{"formula": "NaBeP", "sg": "P63/mmc, hexagonal", "xc": "PBE", "volume per atom [Å^3/atom]": 17.3}
{"formula": "RbOH", "sg": "P31", "xc": "r2SCAN", "calculated E_gap [eV]": 4.65}
{"formula": "LiMo2S4F", "sg": "P3m1, trigonal", "xc": "HSE06", "calculated minimum vertical gap between the valence and conduction bands [eV]": 2.07}
{"formula": "RbRhS2", "sg": "R-3m, rhombohedral", "xc": "PBE", "calculated E_gap [eV]": 0.96}